The (110) facet of VMo<sub>3</sub> (Fm-3m) (6.5 Å thick film) was studied in DFT (PBEsol), where its work function equals 4.83 eV. The (100) facet of Ba<sub>3</sub>AuAg<sub>3</sub> (C2/m) (11.2 Å thick film) was studied in r2SCAN+SOC, where its work function equals 2.39 eV. Within revPBE0, phosphorus-site silicon (SiP) in TiSrP2O8 (C2/c) (1/8 substitution) (remark: doubtful: the cell isn't fully relaxed) is found to have a calculated widest gap near the Fermi level of 2.936 eV, a calculated gap between filled and empty levels of 2.936 eV, a net spin moment of the cell of 1 μB and a largest spin moment on one atom of 0.727 μB. Experimentally, undoped TiSrP2O8 (phase not stated) has an optical gap of 3.6 eV (UV absorption edge, UV-Vis absorption). Mn substituting for Mg (site 2 of 5) in Mg15Bi (P-6m2) (1 in 30) was studied in v2-sregTM, where its density of states within about 0.4 eV of the Fermi level equals 0.454 states/eV per atom, its spin polarisation near the Fermi level equals -6.99 %, its net spin moment of the cell equals 3.605 μB and its largest spin moment on one atom equals 3.852 μB. MnS<sub>2</sub> (P6<sub>3</sub>mc) was studied in MS1, where its magnetic moment equals 1.00 μB per atom. Within PET-OMat-S (machine-learned potential), Fe substituting for Ta (12-fold site) in Ta3B2 (P4/mbm) (1 in 18) is found to have a substitution energy of 0.44 eV. Within DFT (r2SCAN), the (11-20) facet of CaAlAsO (P6<sub>3</sub>mc) (7.8 Å thick film) is found to have a surface energy of 0.89 J/m². NaLa<sub>2</sub>NbO<sub>6</sub> (R3) was studied in DFT (r2SCAN), where its calculated widest gap near the Fermi level equals 4.157 eV and its calculated gap between filled and empty levels equals 4.157 eV. Na<sub>2</sub>PtTe<sub>2</sub> (Cmc2<sub>1</sub>) was studied in r2SCAN+SOC, where its electron effective mass equals 0.51 electron masses. Within HISS+SOC, the (11-20) facet of ordered Ga<sub>0.8</sub>Al<sub>0.2</sub>P<sub>0.6</sub>As<sub>0.4</sub> (R3m) (7.8 Å thick film) is found to have a calculated band gap of 2.07 eV. Within DFT (PBEsol), YbNi<sub>2</sub>Si<sub>2</sub> (Fmmm) is found to have a volume of 14.4 Å³ per atom. The (001) facet of Sr<sub>5</sub>Ga<sub>2</sub> (C2/c) (4.0 Å thick film) was studied in DFT (r2SCAN), where its density of states within about 0.2 eV of the Fermi level equals 1.470 states/eV per atom.